Formula & Space group & Functional & Result \\
\hline
CoF$_{2}$S$_{6}$ & P$\bar{1}$, No. 2 & r2SCAN+rVV10 & elastic constant (C24) -8.2 GPa; elastic constant (C25) -4.3 GPa; elastic constant (C26) 2.8 GPa; elastic constant (C34) -13.6 GPa; elastic constant (C35) 1.2 GPa; elastic constant (C36) 0.0 GPa \\
MgZnSe2 & Cm & r2SCAN+rVV10 & bulk modulus 58 GPa \\
BaCoCuO$_{5}$Y & P4mm, No. 99 & r2SCAN+U & hole mass (in the ab plane) 0.37 m_e \\
bcc Nd & - & DFT (r2SCAN) & nearest neighbours (Nd–Nd) 3.60 Å \\
Se$_{5}$SnSr$_{2}$ & P2$_{1}$2$_{1}$2, No. 18 & r2SCAN+rVV10 shifted to the HSE06 gap & refractive index at long wavelengths 2.77; electronic permittivity 7.66; refractive index at 589 nm 3.40; birefringence at long wavelengths 0.130; birefringence at 589 nm 0.160; onset of direct absorption at 1 per μm 1.97 eV \\
CuNi$_{4}$Rh$_{3}$ & I4/mmm, No. 139 & DFT (r2SCAN) & plasma frequency 4.89 eV; rms Fermi velocity 3.78 ×10⁵ m/s; resistivity times mean free path 9.15 ×10⁻¹⁶ Ω m²; lowest plasma frequency 3.96 eV; highest plasma frequency 5.29 eV; resistivity times mean free path along best axis 7.97 ×10⁻¹⁶ Ω m² \\
Na2RaFeV2O8 & C2/m & r2SCAN+U & mean Bader charge (Na) 0.90 e; mean Bader charge (Ra) 1.67 e; mean Bader charge (Fe) 1.57 e; mean Bader charge (V) 2.23 e; mean Bader charge (O) -1.19 e \\
CoNi$_{2}$Sr & R$\bar{3}$m, No. 166 & DFT (r2SCAN) & magnetic moment 0.0 μB/atom \\
Br$_{6}$CuFr$_{2}$Y & Fm$\bar{3}$m, No. 225 & r2SCAN+rVV10 & electron effective mass 0.47 m_e \\
CaI$_{2}$ & P$\bar{3}$m1, No. 164 & r2SCAN+SOC & valence spin splitting 0.00 meV; valence spin splitting coefficient α 0.00 eV Å; conduction spin splitting 0.00 meV; conduction spin splitting coefficient α 0.00 eV Å \\
NiPd$_{2}$Zn & I4/mmm, No. 139 & DFT (r2SCAN) & colour CIELAB (L*) 84; colour CIELAB (a*) -2; colour CIELAB (b*) 4; colour CIELAB (C*) 4 \\
Ba$_{2}$Pt$_{2}$Sn & Immm, No. 71 & DFT (r2SCAN) & electrons per atom (filled shells, Ba 5p) 6.0; band centre from the Fermi level (filled shells, Ba 5p) -13.73 eV; electrons per atom (filled shells, Pt 5d) 9.3; band centre from the Fermi level (filled shells, Pt 5d) -2.82 eV; electrons per atom (filled shells, Sn 5s) 1.6; band centre from the Fermi level (filled shells, Sn 5s) -7.30 eV \\
Ir$_{2}$Rh & P$\bar{3}$m1, No. 164 & DFT (r2SCAN) & reflectance (450 nm) 77 %; reflectance (550 nm) 77 %; reflectance (633 nm) 77 %; reflectance (650 nm) 77 % \\
BaPt$_{2}$S$_{3}$ & P4$_{1}$2$_{1}$2, No. 92 & DFT (r2SCAN) & mean Bader charge (Ba) 1.53 e; mean Bader charge (Pt) 0.17 e; mean Bader charge (S) -0.62 e \\
CuAs2O4 & P42/mbc & hybrid DFT (HSE06) & calculated least direct gap 3.84 eV \\
HfI$_{8}$K$_{2}$Rb & P2/m, No. 10 & r2SCAN+rVV10 & nearest neighbours (Hf–I) 2.83 Å; nearest neighbours (I–I) 3.34 Å; nearest neighbours (K–I) 3.36 Å; nearest neighbours (Rb–I) 3.83 Å \\